BaO4Sr3 (Pm-3m), S_O center (next to 6 Sr), 1/16 substitution by r2SCAN meta-GGA -> length of lattice vector a 5.331 Å, ⟨d_NN⟩ (dopant site, 6-fold coordination) 2.839 Å, relative change in volume per atom 3.420 %
AlInN4ScY (Cm), C_N center (next to 2 Al, 1 In, 1 Sc and 2 Y), 1/16 substitution by r2SCAN meta-GGA -> length of lattice vector a 10.72 Å, unit-cell parameter b 3.236 Å, unit cell dimension c 5.585 Å, ⟨d_NN⟩ (dopant site, 6-fold coordination) 2.342 Å, relative change in volume per atom 1.421 %